Computed values

r2SCAN+rVV10 gives neutral Cu(Ti) in intermetallic TiNi2CuAl2 (Amm2, orthorhombic) (24-site supercell, all Δμ = 0 relative to the elemental phases) a defect formation energy of 0.2 eV.
r²SCAN gives a (1 0 1) slab of BaGaSbF (P4/nmm, tetragonal) (slab thickness = 8.3 Å) a γ_surf of 0.3 J/m2.
r²SCAN predicts that Nb(Ta) in barium tantalum oxide (Ba3Ta2O7) (I4/mmm, tetragonal) (substitution level 1/4) has a density of states N(E) averaged over approximately E_F ± 0.4 eV of 0.253 states/eV per atom.
vdW-DF gives neutral Va(W) in LuWO4Cl (P-1, triclinic) (supercell of 28 atoms) a total spin magnetic moment of the cell of 2 μB and a largest local spin magnetic moment μ_spin of 1.022 μB.